{"compound": "amorphous In-Ga-Zn oxide (In:Ga:Zn = 3:2:1)", "system": "O atom (of a hydroxyl; neighbours Zn at 2.04 Å (which has 5 O), Zn at 2.15 Å (3 O), In at 2.51 Å (6 O); H at 0.993 Å; 0.99 Å from the defect) at interstitial H (charge -1; as a hydroxyl; nearest metals Zn at 2.2 Å, Zn at 2.4 Å, Zn at 2.5 Å, In at 3.0 Å and In at 3.1 Å)", "method": "r2SCAN meta-GGA", "remark": "such values missed their lab check; a learned potential made the glass; the structure isn't a minimum in HSE06; it may ionize in a larger cell; metals trap two of the electrons, and in HSE06 such forms are almost never as stable as charge +1", "oxygen-17 quadrupolar coupling C_Q [MHz]": -4.43, "asymmetry parameter of the nuclear quadrupole interaction": 0.54}
{"compound": "CH3CCHCCH2 adsorbed on Al-terminated NiAl(100)", "method": "rev-vdW-DF2", "Bader net charge Q_ads [e]": -2.88, "ΔWF on adsorption, 1.0 nm² per adsorbate [eV]": -0.19, "highest harmonic wavenumber of the adsorbate [1/cm]": 2951}